Formula & System & Functional & q_IAO(Ge) [e] & Mean intrinsic atomic orbital charge per oxalate ligand [e] & Mean q_IAO per OH ligand [e] & Most positive H atomic charge (IAO) [e] \\
\hline
Ge(C₂O₄)₂(OH)₂²⁻ ion in water solution & octahedral, singlet, ligand bound by 4 carboxyl O; ligand, in any protonation state: oxalate & ωB97M-V/SMD//B3LYP-D4 with no outer waters & 1.70 & -1.34 & -0.51 & 0.399 \\